DFT results

Crystal  Space group  Case  Theory  Remark  Result
alpha-Al2O3  R-3c, No. 167  vacancy-germanium pair (V_{Al}–Ge_{Al}), charge +1, spin 3/2, about C3 symmetry  r²SCAN on HSE06 geometries  a state with opposed spins is lower; the ground state is unsure  net spin magnetization summed over all Al sites -0.04 electrons; net spin magnetization summed over all Ge sites 0.00 electrons; net spin magnetization summed over all O sites 3.04 electrons
gas-phase bond fission of IrF2Cl2 yielding IrF2Cl + Cl  -  -  ωB97M-V//ωB97X-D3(BJ)  not checked against measurements  bond dissociation energy D_0 2.41 eV
adsorption structure of PH3 on dehydrated a-SiO2 bearing 1.4 free OH nm⁻² and strained, surface-exposed silicon atoms  -  coverage 0.69 per nm², intact  r²SCAN+rVV10  this method missed its lab check; one small patch, and a learned potential made the glass; the surface is metastable, as it has a lower form  adsorption energy, negative when adsorption is favourable -0.65 eV
gas-phase reaction MoO3 → MoO2 + O  -  -  ωB97M(2)//PBE0-D3(BJ)  not checked against measurements  ΔrH(298 K) 586.7 kJ mol⁻¹
4H-SiC  -  vacancy on the carbon sublattice (V_{C}), 4H polytype, charge +1, spin 1/2, on the quasi-cubic site of C, about Cs symmetry, nucleus: C with 4 Si at 1.85 to 1.90 Å, 1.85 Å from the atom with the most spin, mean of 2 alike  r²SCAN on HSE06 geometries  in a test radical the isotropic part was over 25% off the all-electron value  carbon-13 contact hyperfine coupling 25.7 MHz; ¹³C anisotropic hyperfine parameter b (A∥ = a + 2b) 3.24 MHz
pair of neutral Co and Xe atoms in vacuum  -  lowest electronic state found, the interaction energy over the bare nuclei's repulsion  scalar-relativistic r²SCAN  not checked against measurements; r2SCAN's free Co atom has a configuration that isn't the lowest in CCSD(T)  Coulomb screening function at an internuclear distance of 1 Å 0.00754; Coulomb screening function at an internuclear distance of 1.1 Å 0.00523; Coulomb screening function at an internuclear distance of 1.2 Å 0.00372; Coulomb screening function at an internuclear distance of 1.3 Å 0.00264; Coulomb screening function at an internuclear distance of 1.4 Å 0.00185; Coulomb screening function at an internuclear distance of 1.5 Å 0.00129
NH adsorbed on the clean Cu(111) surface  -  coverage 1.14 per nm², intact  r²SCAN+rVV10  -  minimum N-Cu distance between adsorbate N and surface Cu 1.88 angstrom; largest change in d(N–H) from the free to the adsorbed molecule -0.025 angstrom
monoclinic (P21/c) HfO2 with Co on 9.38% of the cation sites and compensating vacancies on 4.69% of the O sites  -  stress-free, one quasi-random Hf29Co3O61 cell  HSE06  not checked against measurements  one third of the trace of the optical dielectric tensor 4.18